{"compound": "Pca2_1 ZrO2 (011) slab in vacuum (8 cation layers)", "system": "c as the polar axis, uptake of 3 NH3 per surface in a 38 Å² cell", "method": "r2SCAN+rVV10", "remark": "not checked against measurements; includes the effect of the field from its faces' net charge; it may have no barrier to the lower form; only metastable", "excess stress per surface in the direction of the 5.27 Å cell edge (positive values tensile) [N/m]": -1.68, "excess in-plane normal force per unit width per face perpendicular to the 5.27 Å cell edge (positive in tension) [N/m]": -1.09, "magnitude of the excess shear stress per face along the 5.27 Å cell edge [N/m]": 0.16}